Calculated properties

GGA-PBEsol gives ordered Ti2Sn0.5Si0.5N in P-6m2 a B_0 of 172 GPa. DFT-LDA gives MgSc2Fe in P4/mmm a B_0 of 75 GPa. SevenNet-0 (machine-learned potential) predicts that NaCuNiSe2 in Cm has a B_0 of 46 GPa. SevenNet-l3i5 (machine-learned potential) predicts that BaCdBiCl in P4/nmm has a B_0 of 32 GPa. MACE-MPA-0 (machine-learned potential) gives Ni3In2 in P-3m1 a B_0 of 103 GPa. MACE-MPA-0 (machine-learned potential) predicts that Zn2LiGaSe4 in Amm2 has a B_0 of 40 GPa. GFN1-xTB (tight binding) gives Ga5AlP2As4 in Pmm2 a B_0 of 52 GPa. PET-OMAD-S (machine-learned potential) gives Pb3Zn2S2Te3 in Cm a B_0 of 20 GPa. GFN1-xTB (tight binding) gives Nb (niobium) a B_0 of 99 GPa. As measured, it has a bulk modulus of 170.3 GPa (bcc). rVV10 predicts that C10H2F4O2Te in P-1 has a B_0 of 16 GPa. SevenNet-0 (machine-learned potential) gives Sn4SSeTe2 in C2/m a B_0 of 39 GPa. MACE-MPA-0 (machine-learned potential) gives Co4Ni3Ru in P2/m a B_0 of 222 GPa.